With r²SCAN, we obtain for tetragonal YNi4Sb2 in #136 a mean Bader basin volume (Y) of 15.1 Å³, a mean Bader basin volume (Ni) of 13.1 Å³ and a mean Bader basin volume (Sb) of 22.5 Å³.
With r²SCAN, we obtain for orthorhombic Ru2RhGa3 in #65 a mean Bader basin volume (Ru) of 16.2 Å³, a mean Bader basin volume (Rh) of 16.2 Å³ and a mean Bader basin volume (Ga) of 10.7 Å³.
With r²SCAN, we obtain for tetragonal YAgP2 in #129 a mean Bader basin volume (Y) of 14.5 Å³, a mean Bader basin volume (Ag) of 16.5 Å³ and a mean Bader basin volume (P) of 22.1 Å³.
Calculations on Rb2CoPdCl6 in R-3m with r2SCAN+U yield a mean Bader basin volume (Rb) of 26.7 Å³, a mean Bader basin volume (Co) of 10.5 Å³, a mean Bader basin volume (Pd) of 15.5 Å³ and a mean Bader basin volume (Cl) of 27.6 Å³.
Calculations on monoclinic Rb2NaGaI4 in #10 with r2SCAN+rVV10 yield a mean Bader basin volume (Rb) of 30.0 Å³, a mean Bader basin volume (Na) of 10.8 Å³, a mean Bader basin volume (Ga) of 25.8 Å³ and a mean Bader basin volume (I) of 57.3 Å³.
With r2SCAN+rVV10, we obtain for orthorhombic Nb4SiTe4 in #55 a mean Bader basin volume (Nb) of 15.2 Å³, a mean Bader basin volume (Si) of 14.8 Å³ and a mean Bader basin volume (Te) of 40.0 Å³.
With r²SCAN, we obtain for YNb2Co2 in I4/mmm a mean Bader basin volume (Y) of 15.8 Å³, a mean Bader basin volume (Nb) of 17.1 Å³ and a mean Bader basin volume (Co) of 19.4 Å³.
With r²SCAN, we obtain for triclinic Zr2ON2 in #1 a mean Bader basin volume (Zr) of 10.9 Å³, a mean Bader basin volume (O) of 13.3 Å³ and a mean Bader basin volume (N) of 15.0 Å³.
With r²SCAN, we obtain for tetragonal La2NiGa12 in #125 a mean Bader basin volume (La) of 22.6 Å³, a mean Bader basin volume (Ni) of 14.7 Å³ and a mean Bader basin volume (Ga) of 18.7 Å³.
With r²SCAN, we obtain for hexagonal SrMgSn in #189 a mean Bader basin volume (Sr) of 21.2 Å³, a mean Bader basin volume (Mg) of 10.7 Å³ and a mean Bader basin volume (Sn) of 57.1 Å³.
With r²SCAN, we obtain for orthorhombic Ba2SrIn3 in #65 a mean Bader basin volume (Ba) of 31.4 Å³, a mean Bader basin volume (Sr) of 22.0 Å³ and a mean Bader basin volume (In) of 45.7 Å³.
Calculations on Ba2Au3Zn4Sn in P-4m2 with r²SCAN yield a mean Bader basin volume (Ba) of 26.2 Å³, a mean Bader basin volume (Au) of 28.4 Å³, a mean Bader basin volume (Zn) of 17.0 Å³ and a mean Bader basin volume (Sn) of 27.0 Å³.
Calculations on hexagonal ScAl2 in #194 with r²SCAN yield a mean Bader basin volume (Sc) of 12.9 Å³ and a mean Bader basin volume (Al) of 20.5 Å³.
Calculations on Y2Cu4InGa3 in P-4m2 with r²SCAN yield a mean Bader basin volume (Y) of 16.3 Å³, a mean Bader basin volume (Cu) of 16.9 Å³, a mean Bader basin volume (In) of 20.9 Å³ and a mean Bader basin volume (Ga) of 18.3 Å³.
With r²SCAN, we obtain for Ba2NiPt3Sn4 in P-4m2 a mean Bader basin volume (Ba) of 25.4 Å³, a mean Bader basin volume (Ni) of 18.0 Å³, a mean Bader basin volume (Pt) of 27.2 Å³ and a mean Bader basin volume (Sn) of 22.0 Å³.
With r2SCAN+rVV10, we obtain for orthorhombic Tl2AgNbSe4 in #70 a mean Bader basin volume (Tl) of 31.8 Å³, a mean Bader basin volume (Ag) of 22.1 Å³, a mean Bader basin volume (Nb) of 14.8 Å³ and a mean Bader basin volume (Se) of 32.9 Å³.